Simulation summary

crystal; system; method; remark; log10(R_Mo(110)/R_AlN) for uptake at 250 °C; log10(R_Mo(110)/R_AlN) for uptake at 400 °C; log10(R_Mo(110)/R_AlN) for uptake at 550 °C
bare Mo(110) versus AlN(0001), with NH2 on three in four of the top Al atoms and NH3 on the rest; initial uptake of MoO2Br2 with no inhibitor, precursor at 10 Pa; transition-state theory on rev-vdW-DF2//r2SCAN+rVV10 (no better than guessing on published processes); "this method missed its lab check on sticking probabilities; first steps on ideal surfaces, not a film's selectivity; this approach missed its lab check on selectivity; uptake on Mo(110) may be too high"; 4.9; 4.9; 4.9